{"formula": "monoclinic Na₂Pd₅P₃", "sg": "C2/c", "xc": "DFT-r2SCAN", "ΔHf [eV/atom]": -0.53}
{"formula": "monoclinic Li₂CuO₃", "sg": "C2/m", "xc": "DFT-r2SCAN", "ΔHf [eV/atom]": -1.31}
{"formula": "Tl2Hg2ZnS4", "sg": "C2/c", "xc": "r2SCAN+rVV10", "ΔHf [eV/atom]": -0.44}
{"formula": "HfZrNbAl", "sg": "Amm2", "xc": "DFT-r2SCAN", "ΔHf [eV/atom]": -0.25}
{"formula": "trigonal PdAu₂Te₆", "sg": "P-31m", "xc": "r2SCAN+rVV10", "ΔHf [eV/atom]": -0.16}
{"formula": "orthorhombic WMoAl₂B₂", "sg": "Amm2", "xc": "DFT-r2SCAN", "ΔHf [eV/atom]": -0.41}
{"formula": "orthorhombic dimolybdenum boride (Mo₂B)", "sg": "Fddd", "xc": "DFT-r2SCAN", "ΔHf [eV/atom]": -0.32, "observed": "Mo2B (I4/mcm): formation enthalpy = -25.5 kcal/mol (298 K)"}
{"formula": "rhombohedral Sc₂TiB₄O", "sg": "R-3m", "xc": "DFT-r2SCAN", "ΔHf [eV/atom]": -1.57}
{"formula": "orthorhombic LiAl₃SnSb₂", "sg": "Imm2", "xc": "DFT-r2SCAN", "ΔHf [eV/atom]": -0.23}
{"formula": "monoclinic GeTe₂O₈", "sg": "C2/m", "xc": "vdW-DF3-opt2", "ΔHf [eV/atom]": -0.96}
{"formula": "Pd3Te4", "sg": "Fd-3m", "xc": "DFT-r2SCAN", "ΔHf [eV/atom]": -0.34}
{"formula": "orthorhombic TiGeO₄", "sg": "Pmn2₁", "xc": "DFT-r2SCAN", "ΔHf [eV/atom]": -2.56}
{"formula": "KSr2P", "sg": "R-3m", "xc": "DFT-r2SCAN", "ΔHf [eV/atom]": -0.75}
{"formula": "trigonal PtCr₂Se₆", "sg": "P-31m", "xc": "r2SCAN+rVV10", "ΔHf [eV/atom]": -0.56}
{"formula": "SnWS2", "sg": "P63/mmc", "xc": "r2SCAN+rVV10", "ΔHf [eV/atom]": -0.51}
{"formula": "orthorhombic CrSi₂O₅", "sg": "Pnma", "xc": "DFT-r2SCAN", "ΔHf [eV/atom]": -2.70}